compound & case & functional & remark & mean initial-state O 1s binding-energy shift (relative to the same atoms without the defect) [eV] \\
\hline
amorphous InGaZnO4 (cooled at 3 K/ps) & 11 O atoms (those within 4 Å of the defect) at an O vacancy (charge +2; the missing O was bonded to 1 In, 2 Ga and 1 Zn; nearest metals In at 2.2 Å, Zn at 2.4 Å, Ga at 2.5 Å, Ga at 2.8 Å and In at 3.1 Å) & r2SCAN & not checked against measurements; a learned potential made the glass; without the cell's charged background, about 0.2 eV higher per unit of positive charge & 0.27 \\